First-principles data

With RPBE, we obtain for an unbroken C-O bond near the SiO$_2$-on-4H-SiC(1$\bar{1}$00) interface (0.4 Å into the amorphous SiO2 from interface 1, total charge 0, reaction: C-O + HF → C-F + H-O) (remark: one path at one site in one model; may include a change elsewhere in the stack; not checked against measurements) a relative energy of the initial state (zero: separated neutral site and HF gas molecule) of 0.50 eV, a transition-state energy relative to the isolated neutral site and gas-phase HF of 2.26 eV and a FS energy referenced to the separated reactants, neutral site and gas-phase HF of 1.52 eV.